Computed values

[PET-OMat-S (machine-learned potential)] Bi3Pd12Zr [P4/mmm, No. 123], neutral interstitial Kr atom (Kr_{i}), 32-atom host supercell, chemical potentials taken from the elemental phases: formation energy = 5.12 eV
[MS0] As2GaIn5P4 [P3m1, No. 156], neutral As interstitial (As_{i}), 36-atom host supercell, chemical potentials taken from the elemental phases (remark: doubtful: it includes the strain energy of another functional's geometry): formation energy = 2.21 eV
[r2SCAN meta-GGA] As2InK2Na [C2/c, No. 15], neutral Na interstitial (Na_{i}), 24-atom host supercell, chemical potentials taken from the elemental phases: formation energy = 1.17 eV
[r2SCAN meta-GGA] Al2Ga6N7P [P3m1, No. 156], neutral P on the N site (P_{N}) (site 5 of 7), 48-atom host supercell, chemical potentials taken from the elemental phases: formation energy = 2.38 eV
[r2SCAN meta-GGA] Y3Pd12In [P4/mmm], neutral Pd-on-Y antisite (site 1 of 2), 32-atom cell, from the pure elements: formation energy = 3.63 eV
[DFT (PBEsol)] La3Pt8Zn [Cm], neutral Pt-on-La antisite (next to 1 La, 12 Pt and 3 Zn), 36-atom cell, from the pure elements: formation energy = 3.08 eV
[mBEEF] CaK2S4Sn2 [C2/m, No. 12], neutral vacancy on the S sublattice (V_{S}) (5-fold site), 27-atom host supercell, chemical potentials taken from the elemental phases (remark: doubtful: it includes the strain energy of another functional's geometry): formation energy = 2.89 eV
[MACE-MPA-0 (machine-learned potential)] Ni2S3Se, neutral vacancy on the Ni sublattice (V_{Ni}) (next to 6 S) in a sheet, 36-atom host supercell, chemical potentials taken from the elemental phases: formation energy = 2.47 eV
[r2SCAN meta-GGA] Ge2O7SnZn [C2, No. 5], neutral Zn on the Ge site (Zn_{Ge}), 33-atom host supercell, chemical potentials taken from the elemental phases: formation energy = 5.00 eV
[r2SCAN+rVV10] AlNi6Te2 [Cm, No. 8], neutral Ni on the Te site (Ni_{Te}) (5-fold site), 36-atom host supercell, chemical potentials taken from the elemental phases (remark: doubtful: it includes the strain energy of another functional's geometry): formation energy = 3.05 eV
[SOGGA] Al3In3PSb5 [P3m1, No. 156], neutral Sb on the In site (Sb_{In}) (next to 4 Sb), 36-atom host supercell, chemical potentials taken from the elemental phases: formation energy = 1.26 eV
[DFT (PBEsol)] Au3Ba2GeSn4 [P-4m2, No. 115], neutral vacancy on the Au sublattice (V_{Au}) (5-fold site), 30-atom host supercell, chemical potentials taken from the elemental phases: formation energy = 1.35 eV
[DFT (PBEsol)] MnO3Zr [R3c, No. 161], neutral Zr on the Mn site (Zr_{Mn}), 40-atom host supercell, chemical potentials taken from the elemental phases (remark: doubtful: two programs disagree under PBEsol): formation energy = -1.90 eV
[DFT (PBEsol)] GaInLi2Se4 [I-4, No. 82], neutral vacancy on the In sublattice (V_{In}), 40-atom host supercell, chemical potentials taken from the elemental phases: formation energy = 4.47 eV
[PET-OMat-S+D3(BJ) (machine-learned potential)] Pt2S8SnZr [P-3m1, No. 164], neutral Pt on the S site (Pt_{S}) (site 2 of 4), 36-atom host supercell, chemical potentials taken from the elemental phases: formation energy = 1.23 eV
[DFT (PBEsol)] BiSc5Se4 [Immm, No. 71], neutral vacancy on the Se sublattice (V_{Se}) (site 2 of 2), 30-atom host supercell, chemical potentials taken from the elemental phases: formation energy = 3.89 eV